Formula; Space group; Case; Method; Remark; Average electron effective mass [m_e]; measured
Ruddlesden-Popper Cs2CdCl4; -; -; r2SCAN; -; 0.51; -
wurtzite ZnO; No. 186; (0001) biaxial strain, ε∥ = -2.25%, ε⊥ = 0; PBE; -; 0.15; unstrained ZnO (P63mc): electron mass 0.28 m_e (density-of-states)
In2AlN3; No. 44; -; r2SCAN+D4; -; 0.13; -
Na2Te; No. 225; -; WC; -; 0.22; -
InAlN2; No. 156; -; r2SCAN; -; 0.18; -
cassiterite (SnO2); -; at 8 GPa; GLLB-SC; -; 0.26; SnO2 (P42/mnm) at ambient pressure: electron mass 0.3 m_e (density-of-states)
MgAl2O4 spinel; Fd-3m; -; PBEsol; -; 0.37; -
double perovskite Cs2NaYCl6; -; -; PBEsol; -; 1.34; -
NaInSe2; No. 166; -; TASK; -; 0.42; -
CsSbF6; No. 148; cell parameters taken from CsBrF6; PW91; -; 1.03; -
rock salt NaBr; No. 225; -; PBEsol; -; 0.31; -
YGaN2; No. 115; under biaxial strain of +0.75% in the (110) plane; LAK; -; 0.24; -
zinc blende BeTe; -; -; PBE; -; 0.35; -
MgZnSe2; No. 166; [11-20], [0001] shear strain component = +2.25%; r2SCAN; doubtful; 0.25; -
Al3BN4; No. 8; -; PBEsol; -; 0.46; -
KLiTe; No. 129; -; PBEsol; -; 0.24; -